DFT results

vdW-DF2 gives XeF2 on an otherwise clean Co(0001) surface (coverage 1.19 per nm², reacted: split into Xe (unbound) and 2 × F (on Co), 2 Xe-F bonds opened) a shortest bond from adsorbate F to surface Co of 2.07 Å.